Simulation summary

[r2SCAN meta-GGA] Ti6Mg21O26 (Fm-3m): E_f = -2.84 eV atom⁻¹
[r2SCAN meta-GGA] Ta14N14H (P-6): E_f = -1.23 eV atom⁻¹
[r2SCAN meta-GGA] GaHfRu2 (Fm-3m): E_f = -0.64 eV atom⁻¹
[r2SCAN meta-GGA] Ti7Ga4O16 (P6_3/mmc): E_f = -2.74 eV atom⁻¹
[vdW-DF-cx] TaSeBr (R3m): E_f = -0.82 eV atom⁻¹
[r2SCAN meta-GGA] NiCoThH2 (P6_3/mmc): E_f = -0.34 eV atom⁻¹
[r2SCAN meta-GGA] K3TeF (Pm-3m): E_f = -1.95 eV atom⁻¹
[r2SCAN+U] Ba3PtV4P8O32 (P1): E_f = -2.61 eV atom⁻¹
[vdW-DF-cx] TaSc2S6 (R-3): E_f = -1.42 eV atom⁻¹
[r2SCAN+rVV10] Hf4Ge7MoF32 (Pm): E_f = -2.97 eV atom⁻¹
[r2SCAN+rVV10] YCaSrKTe4 (Imma): E_f = -1.81 eV atom⁻¹
[r2SCAN meta-GGA] Sn2In2Mg2O9 (P-3c1): E_f = -2.11 eV atom⁻¹